| Compound | Space group | Theory | Maximum local moment m_max [Bohr magnetons] | Saturation magnetization [T] | Energy gain of the FM state over the most stable alternative spin configuration [meV per magnetic atom] |
|---|---|---|---|---|---|
| Bi11In20RuSe48 | P1 | r2SCAN+rVV10 | 3.03 | 0.00 | -3 |